Simulation summary

| compound | case | functional | remark | initial-state O 1s core-level binding energy shift relative to the O average in the defect-free film [eV] | initial-state ΔBE(O 1s) vs. the same atom without the defect [eV] |
|---|---|---|---|---|---|
| amorphous InGaZnO4 of low density (5.24 g/cm³) | O atom (bonded to 1 In and 2 Ga; 2.76 Å from the defect) at an O vacancy holding one H (charge -1; as H on metal; the missing O was bonded to 1 In, 1 Ga and 1 Zn; nearest metals Ga at 1.7 Å, Zn at 1.9 Å, Zn at 2.9 Å, In at 3.2 Å and In at 3.6 Å) | r2SCAN | not checked against measurements; a learned potential made the glass; it may ionize in a larger cell; metals trap two of the electrons, and in HSE06 such forms are almost never as stable as charge +1; without the cell's charged background, about 0.2 eV higher per unit of positive charge; with the core hole its sign may differ | -0.25 | -0.33 |